First-principles data

Within r2SCAN, a sheet of MoWSeTe3 (remark: doubtful: it includes the strain energy of another functional's geometry) is found to have a mixing energy relative to isostructural W<sub>2</sub>SeTe<sub>3</sub> and Mo<sub>2</sub>SeTe<sub>3</sub> sheets of 2.370 meV per atom. Within PBEsol, a (100)-oriented film of MnP (around 8 angstroms thick, outermost phosphorus swapped out for boron) is found to have a nearest-neighbor distance averaged over all atoms of 2.150 Å, a thickness d from the bottommost to the topmost atom of 5.787 Å and a first-neighbor distance from a substitutional site to the film's host atoms of 2.062 Å.